First-principles data

formula  symmetry  system  theory  remark  result  experiment
Ni$_2$SiGe  Pmc2$_1$, no. 26  -  PBE  -  density of states within about 0.2 eV of the Fermi level 0.307 states/eV per atom  -
Al$_3$B$_3$N$_3$Sb$_2$P  P$\bar{6}$2m, no. 189  -  PBE+D3(BJ)  doubtful: the cell and its end members may not have kept one structure  energy of mixing from AlBNP and AlBNSb in the P-6m2 structure -48.00 meV/atom  -
alpha-SnO  P4/nmm  sheet, 3 layers  r2SCAN+rVV10  -  ionization energy 4.42 eV  SnO (P4/nmm): ionisation energy 4.65 eV (film, p-type, measured in air, photoelectron spectroscopy in air)
Hf3Zr3O2  P321  -  PBEsol  -  formation energy -1.48 eV/atom  -
AlInPAs  I212121  -  HSE06@PBE  -  calculated band gap 1.98 eV  -
In3Al2AsSb4  Cm  neutral In-on-Al antisite (next to 4 Sb), 30-atom cell, from the pure elements  PET-OMAD-S (machine-learned potential)  -  formation energy 0.14 eV  -
ZrSnS$_4$  P$\bar{3}$m1, no. 164  point defect Cl$_{\mathrm{S}}$ (site 2 of 4), 1 in 24  optB88-vdW  doubtful  net spin moment of the cell 0.001 μB; largest spin moment on one atom 0.000 μB  -
GaAl$_4$(0 0 1) surface  C2/m, no. 12  18.2 Å film  PBE  -  density of states within about 0.2 eV of the Fermi level 0.401 states/eV per atom  -